[r²SCAN molecular dynamics] clean β-Si3N4 (0001) surface after reconstruction, recoil ejection of Si from the surface, T = 0 K, cell area A = 1.50 nm², E_recoil = 19.68 eV, outward and ⊥ surface, Si bound to 4 substrate N atoms, height −0.61 Å relative to the topmost atom, single trajectory: mag. moment on the Si (atomic spheres, 4.74 fs) = 0.00 μ_B, mag. moment on the Si (atomic spheres, 9.93 fs) = 0.26 μ_B, mag. moment on the Si (atomic spheres, 14.57 fs) = 0.00 μ_B, mag. moment on the Si (atomic spheres, 20.62 fs) = 0.02 μ_B, mag. moment on the Si (atomic spheres, 27.5 fs) = 0.16 μ_B, mag. moment on the Si (atomic spheres, 34.11 fs) = 0.30 μ_B